Computed values

O vacancy with extra H and F, near the a-HfO2/a-InGaZnO4 interface, 0.0 Å into the amorphous HfO2 from interface 1
functional: HISS
remark: one site in one model; includes a wider rearrangement of the stack; a lower structure may be missing; not checked against measurements
binding energy (positive if bound) relative to a free H atom and a free F atom (charge +2 before and after): 7.48 eV
binding energy (positive if bound) relative to a free H atom and a free F atom (Fermi level at the VBM of amorphous InGaZnO4): 7.48 eV
binding energy (positive if bound) relative to a free H atom and a free F atom (Fermi level at mid-gap of amorphous InGaZnO4): 7.48 eV
binding energy (positive if bound) relative to a free H atom and a free F atom (Fermi level at the CBM of amorphous InGaZnO4): 7.48 eV

O vacancy with extra H and F, near the a-Al2O3/a-SiO2 interface, 1.2 Å into the amorphous Al2O3 from interface 1
functional: HSE06
remark: one site in one model; includes a wider rearrangement of the stack; not checked against measurements
binding energy (positive if bound) relative to a free H atom and a free F atom (charge 0 before and after): 10.17 eV
binding energy (positive if bound) relative to a free H atom and a free F atom (Fermi level at the CBM of amorphous Al2O3): 10.17 eV